Simulation summary

Calculations on Sr<sub>2</sub>Y (I4/mmm) (on the lattice of Sr2Ca) with DFT-LDA yield a mean magnitude of the group velocity on the Fermi surface of 1.427 10⁵ m/s.
Calculations on Ca3Sn (Pm-3m) with PBEsol+D3(BJ) (remark: doubtful) yield a mean magnitude of the group velocity on the Fermi surface of 2.082 10⁵ m/s.